Calculated properties

Al9 Nb1 Ta1 Ti1 [Cm] | DFT (PBE) (remark: doubtful: it includes the strain energy of another functional's geometry) | energy of mixing from TiNb2Al9 and TiTa2Al9 in the C2/m structure: -0.296 meV/atom